Calculated properties

Sr<sub>2</sub>TiRuO<sub>6</sub> [I4/m] | PBEsol (remark: doubtful: it includes the strain energy of another functional's geometry) | formation energy: -2.74 eV per atom
(110)-oriented CoPtAl<sub>2</sub> surface [P4/mmm], 8.5 Å thick film | r2SCAN | density of states within about 0.2 eV of the Fermi level: 0.342 states/eV per atom | spin polarisation near the Fermi level: 4.49 % | largest spin moment on one atom: 1.153 μB
Na2LiSc3S6 [P2/m], Zr substituting for Sc (site 1 of 2), 1 in 6 | PBE | lattice constant a: 6.422 Å | lattice constant b: 3.785 Å | lattice constant c: 9.168 Å | mean distance from the doped site to its 6 nearest neighbours: 2.629 Å | change in volume per atom: -0.416 %
PbHgTe<sub>2</sub> [R3m], two-dimensional crystal, 3-layer | HSE06@PBE | calculated band gap: 0.66 eV
In2Ga2SbP3 [R3m] | SevenNet-l3i5 (machine-learned potential) (remark: doubtful: the cell is unstable against strain in DFT) | bulk modulus: 56 GPa
Mg<sub>2</sub>SiGeO<sub>6</sub> [Cm] | SevenNet-l3i5 (machine-learned potential) | shear modulus (Hill average): 69.03 GPa | Young's modulus (Hill average): 172.3 GPa | highest zone-centre vibration of the computed cell: 967.1 cm⁻¹ | Poisson's ratio (Hill average): 0.248 | longitudinal speed of sound in a polycrystal: 7.402 km/s | transverse speed of sound in a polycrystal: 4.285 km/s
MoPt<sub>2</sub>, (001)-oriented film, ~12 Å thick, outermost Pt replaced by Ag | SCAN | work function: 4.70 eV
PdAg3 [I4/mmm], (100) surface, 4.1 Å film | LDA | work function: 5.07 eV